According to optB88-vdW//rev-vdW-DF2, SiOH/Mo5Si3(110) (Si-terminated) (remark: the same calculation in rev-vdW-DF2 missed its lab check) has a reaction energy to form it from the gases H2O, SiH4 and H2 of -1.34 eV.
At the RPBE//rev-vdW-DF2 level, SiCl2OCH(CH2N(CH3)2)(CH3) adsorbed on the mixed Ni/Si-terminated NiSi(111) surface (remark: the same calculation in rev-vdW-DF2 missed its lab check) shows a formation energy (against CH4(g), NH3(g), H2O(g), SiH4(g), HCl(g) and H2(g)) of 3.56 eV.